crystal  symmetry  method  result
tetragonal ordered CaTe<sub>0.2</sub>Se<sub>0.8</sub>  I4/m  r2SCAN+rVV10 shifted to the HSE06 gap  optical absorption edge at 1 μm⁻¹ (direct transitions only) 3.57 eV; calculated absorption onset energy minus bandgap 0.80 eV; optical absorption edge at 10 μm⁻¹ (direct transitions only) 3.91 eV; coefficient of direct absorption for 589 nm light 0.00 per μm; theoretical maximum power conversion efficiency of a 0.5 μm thick solar cell from direct absorption 1.1 %
monoclinic Pd<sub>3</sub>InSn<sub>2</sub>  P2<sub>1</sub>/m  r2SCAN meta-GGA  formation enthalpy -0.45 eV atom⁻¹
monoclinic Li<sub>3</sub>ScPu<sub>2</sub>Te<sub>6</sub>  C2/m  r2SCAN+rVV10  energy above the hull (EAH) 17 meV/atom; atomisation energy per atom 3.96 eV atom⁻¹; crystallographic density D<sub>x</sub> 6.44 g/cm3; formation energy E<sub>f</sub> calculated with spin–orbit coupling (SOC) -1.311 eV atom⁻¹
hexagonal ScIr<sub>3</sub>B<sub>4</sub>  P6<sub>3</sub>/m  r2SCAN meta-GGA  average QTAIM charge of Sc 1.70 e; average QTAIM charge of Ir -0.63 e; average QTAIM charge of B 0.05 e
monoclinic Sc<sub>4</sub>SiTeSe<sub>2</sub>  P2/m  r2SCAN meta-GGA  mean Bader basin volume V<sub>Bader</sub> of Sc 11.7 Å^3; mean Bader basin volume V<sub>Bader</sub> of Si 31.1 Å^3; mean Bader basin volume V<sub>Bader</sub> of Te 35.1 Å^3; mean Bader basin volume V<sub>Bader</sub> of Se 30.6 Å^3
Cs2PbNb6Cl18  R-3  r2SCAN+rVV10  average QTAIM charge of Cs 0.88 e; average QTAIM charge of Pb 1.36 e; average QTAIM charge of Nb 1.39 e; average QTAIM charge of Cl -0.64 e
tetragonal Sc<sub>3</sub>Pt<sub>2</sub>Au  P4/mmm  r2SCAN meta-GGA  ħω_p (intraband, unscreened) 6.35 eV; minimum unscreened plasma energy over polarizations 5.32 eV; ħω of the lowest plasmon 11.85 eV; −ε′/ε″ (633 nm) 0.97; absorptance averaged over the solar spectrum in the opaque limit 36 %; visible light transmission (VLT) through a 10 nm film 60 %
monoclinic SrGeN<sub>2</sub>  C2/c  r2SCAN shifted to the HSE06 gap  optical absorption edge at 1 μm⁻¹ (direct transitions only) 3.98 eV; calculated absorption onset energy minus bandgap 0.34 eV; optical absorption edge at 10 μm⁻¹ (direct transitions only) 4.71 eV; coefficient of direct absorption for 589 nm light 0.00 per μm; theoretical maximum power conversion efficiency of a 0.5 μm thick solar cell from direct absorption 0.1 %
cubic Fr<sub>2</sub>NaPuCl<sub>6</sub>  Fm-3m  r2SCAN+U  magnetic polarization J 0.18 T
monoclinic As<sub>2</sub>TeSe<sub>6</sub>  C2/m  r2SCAN+rVV10  average interband ε₂ between 800 and 2500 nm 4.8
monoclinic Fe<sub>3</sub>PtSb<sub>8</sub>  P2/m  r2SCAN meta-GGA  mean Bader basin volume V<sub>Bader</sub> of Fe 13.4 Å^3; mean Bader basin volume V<sub>Bader</sub> of Pt 22.1 Å^3; mean Bader basin volume V<sub>Bader</sub> of Sb 24.8 Å^3
orthorhombic RbBeRhSe<sub>3</sub>  Cmcm  r2SCAN shifted to the HSE06 gap  refractive index at 589 nm for light polarized along a 3.53; RI at 589 nm (along b) 3.26; refractive index for 589 nm light polarised parallel to the c-axis 3.47